DFT results

monoclinic GeP by DFT-r2SCAN => G-modulus 20 GPa, tensile modulus 47 GPa
NiLuP in P6̄m2 by DFT-r2SCAN => G-modulus 74 GPa, tensile modulus 190 GPa
BaHg2Sb2 in P-3m1 by DFT-r2SCAN => G-modulus 13 GPa, tensile modulus 36 GPa
Ni₄LaB in P6/mmm by DFT-r2SCAN => G-modulus 71 GPa, tensile modulus 185 GPa